Simulation summary

formula, space group, case, method, remark, work function Φ [eV], experimental value
SRO, C222₁, "(010) face, top layer 2 O, then Sr", r2SCAN, -, 4.26, "SrRuO3 (perovskite, Pnma): work function = 5.2 eV"
(O₂)PdF₅, P1, "(013) face, top layer O2F (out of (O2)PdF5), then O2PdF4 (out of (O2)PdF5) and (O2)PdF5", r2SCAN+rVV10, "The work function lies outside the usual range, so it may be wrong", 7.73, -
NbRhGe, Pnma, "(100) face, top layer Nb, then Rh", r2SCAN, -, 3.42, -
CaV4O10, Aem2, "(100) surface, ending in half a plane of O over VO", r2SCAN, -, 6.83, -
SmZn₂Al₂, I4/mmm, "(112) face, top layer Zn, then SmAl₂", r2SCAN, -, 3.95, -
Mg₃Ti₂Al₁₈, Fd3̄m, "(111) face, top layer 3 Al, then 3 Al and 6 Al", r2SCAN, -, 4.50, -
LaPd₂SbP, P4/nmm, "(101) face, top layer La, then PdP", r2SCAN, -, 3.33, -
TbZn₃, Pnma, "(100) face, top layer a half layer of Zn, then TbZn", r2SCAN, -, 3.52, -